{"compound": "O interstitial (O_i) near the interface, m-HfO₂(001) on a-SiO₂", "system": "6.3 Å into the monoclinic HfO2 from interface 1, bonded to 3 Hf + 1 O at charge +2, bonded to 3 Hf at charge -2", "method": "hybrid DFT (HSE06)", "remark": "one site in one model; this method missed its lab check", "isotropic 17O hyperfine parameter at the most spin-polarized atom in charge state -1 [MHz]": -62.2}